At the r2SCAN on r2SCAN+rVV10 geometries level, the reaction Si-O + HBr → Si-Br + H-O of one molecule with one Si-O bond in H-free amorphous silicon oxycarbide with 9 at.% C (Si42C10O64 model) (at one 1.67 Å bond picked as typical, with the attacked Si bonded to 3 O and 1 C, and the leaving O to 2 Si at an angle of 131° to the bond) (remark: barely checked against measurements; the glass is a bond-switching model; probably about 0.2 eV too low, to judge by coupled cluster on molecules) shows a reaction barrier measured from the free molecule and the empty glass of 2.35 eV and a ΔE‡ relative to the molecule's lowest minimum beside the bond of 2.60 eV.

At the rev-vdW-DF2 on r2SCAN+rVV10 geometries level, the reaction Hf-O + H2 → Hf-H + H-O of one molecule with one Hf-O bond in amorphous Hf2Si2O5N2 (at one 1.96 Å bond picked for a low transition state, with the attacked Hf bonded to 4 O and 2 N, and the leaving O to 1 Si and 1 Hf at an angle of 131° to the bond) (remark: barely checked against measurements; a learned potential made the glass; probably about 0.2 eV too low, to judge by coupled cluster on molecules; the search is unsure in glasses with a metal; the attacked bond doesn't fully break) shows a reaction barrier measured from the free molecule and the empty glass of 1.08 eV and a ΔE‡ relative to the molecule's lowest minimum beside the bond of 0.73 eV.

According to r2SCAN+rVV10, the reaction B-N + CH3OH → B-OCH3 + H-N of one molecule with one B-N bond in H-containing amorphous SiBCN (8 at.% H, simulated as Si28B24N54C8H10) (lowest found in a search over such bonds) (remark: barely checked against measurements; the glass is a bond-switching model; this glass's gap and easiest reactions may be those of defects; probably about 0.2 eV too low, to judge by coupled cluster on molecules; the molecule may have easier ways to react; the attacked bond doesn't fully break) has a reaction barrier measured from the free molecule and the empty glass of -0.73 eV.

According to PBE0-D3(BJ) on r2SCAN+rVV10 geometries, the reaction La-O + NH3 → La-NH2 + H-O of one molecule with one La-O bond in non-crystalline La2Si2O7 (at one 2.16 Å bond picked for a low transition state and for a low product, with the attacked La bonded to 6 O, and the leaving O to 3 La at angles of 127° and 138° to the bond) (remark: barely checked against measurements; a learned potential made the glass; probably about 0.2 eV too low, to judge by coupled cluster on molecules; the search is unsure in glasses with a metal; the attacked bond doesn't fully break) has a reaction barrier measured from the free molecule and the empty glass of -0.04 eV and a ΔE‡ relative to the molecule's lowest minimum beside the bond of 1.11 eV.

At the r2SCAN+rVV10 level, the reaction W-O + HF → W-F + H-O of one molecule with one W-O bond in amorphous WO3 (mean over 3 typical bonds) (remark: barely checked against measurements; a learned potential made the glass; its cells are open ones, with large voids; probably about 0.2 eV too low, to judge by coupled cluster on molecules; the search is unsure in glasses with a metal; at some sites the attacked bond doesn't fully break) shows a reaction barrier measured from the free molecule and the empty glass of 0.52 eV.

According to r2SCAN+rVV10, the etch step (*NH)2(*O)SiF + HF(g) + NH3(g) → (*NH)2SiF2 + *OH + NH3(g) (HF breaking the Si-O back bond, with NH3 as the proton's relay; NH in place of two of the site's O neighbours) on single-silanol-terminated (101) surface of α-cristobalite SiO2 with a hydroxyl density of 4.9 nm⁻² (1.63 nm² cell) (remark: this method missed its lab check on barriers; a higher saddle may lie on the way; the products lie above the transition state; the saddle covers only a later part of the step) has a saddle-point energy relative to the separated-reactant asymptote of -0.52 eV.

At the HSE06-D3(BJ)//r2SCAN+rVV10 with a CCSD(T) cluster correction level, the etch step (*Si)GeCl3 + Cl(g) → *Si• + GeCl4(g) (Cl• breaking the last Ge-Si back bond, from the Ge side; once the site has reacted with 2 Cl2) on Si0.5Ge0.5(100)(2×1) with one Cl per dimer atom (at a site where one Ge atom starts bonded to Cl at 2.17, Cl at 2.17, Cl at 2.17, Si at 2.52 Å, 1.22 nm² cell) (remark: this method missed its lab check on barriers; includes the strain of a crowded layer; one random arrangement of the alloy; semilocal DFT tends to lower or remove radicals' barriers; without the halogen atom's spin-orbit coupling) shows a saddle-point energy relative to the separated reactants of 0.48 eV.

At the rev-vdW-DF2 on r2SCAN+rVV10 geometries level, the reaction Si-C + HBr → Si-Br + H-C of one molecule with one Si-C bond in H-containing amorphous SiOCN (11 at.% H, simulated as Si40O40N18C10H14) (at one 1.86 Å bond picked as typical, with the attacked Si bonded to 2 O, 1 N and 1 C, and the leaving C to 2 H and 2 Si at angles of 109°, 110° and 112° to the bond) (remark: barely checked against measurements; the glass is a bond-switching model; probably about 0.2 eV too low, to judge by coupled cluster on molecules; the highest of 2 saddles; a higher saddle may lie on the way) shows a reaction barrier measured from the free molecule and the empty glass of 1.53 eV and a ΔE‡ relative to the molecule's lowest minimum beside the bond of 2.13 eV.

According to r2SCAN on r2SCAN+rVV10 geometries, the reaction Si-Si + HCl → Si-Cl + H-Si of one molecule with one Si-Si bond in non-crystalline SiOₓ of composition x = 1.75 (Si40O70 cell) (lowest found in a search over such bonds) (remark: barely checked against measurements; the glass is a bond-switching model; probably about 0.2 eV too low, to judge by coupled cluster on molecules) has a reaction barrier measured from the free molecule and the empty glass of 1.19 eV.

According to r2SCAN on r2SCAN+rVV10 geometries, the reaction Y-O + NH3 → Y-NH2 + H-O of one molecule with one Y-O bond in non-crystalline Y2Si2O7 (at one 2.3 Å bond picked as typical, with the attacked Y bonded to 7 O, and the leaving O to 4 Y at angles of 98°, 105° and 125° to the bond) (remark: barely checked against measurements; a learned potential made the glass; other bonds change too; probably about 0.2 eV too low, to judge by coupled cluster on molecules; the search is unsure in glasses with a metal; the attacked bond doesn't fully break) has a reaction barrier measured from the free molecule and the empty glass of 2.72 eV and a ΔE‡ relative to the molecule's lowest minimum beside the bond of 2.78 eV.

At the r2SCAN on r2SCAN+rVV10 geometries level, the reaction Si-O + CH3OH → Si-OCH3 + H-O of one molecule with one Si-O bond in borophosphosilicate glass (BPSG) with 3 B and 2 P atoms per 14 Si atoms (Si28B6P4O75 cell) (at one 1.66 Å bond picked for a low transition state, with the attacked Si bonded to 4 O, and the leaving O to 1 P and 1 Si at an angle of 123° to the bond) (remark: barely checked against measurements; the glass is a bond-switching model; other bonds change too; probably about 0.2 eV too low, to judge by coupled cluster on molecules; includes a lasting rearrangement of the glass; a higher saddle may lie on the way) shows a reaction barrier measured from the free molecule and the empty glass of 0.44 eV.

According to rev-vdW-DF2 on r2SCAN+rVV10 geometries, the reaction As-Se + HCl → As-Cl + H-Se of one molecule with one As-Se bond in non-crystalline As2Se3 (at one 2.42 Å bond picked for a low transition state, with the attacked As bonded to 3 Se, and the leaving Se to 2 As at an angle of 105° to the bond) (remark: barely checked against measurements; a learned potential made the glass; probably about 0.2 eV too low, to judge by coupled cluster on molecules; the attacked bond doesn't fully break) has a reaction barrier measured from the free molecule and the empty glass of 0.12 eV and a ΔE‡ relative to the molecule's lowest minimum beside the bond of 0.54 eV.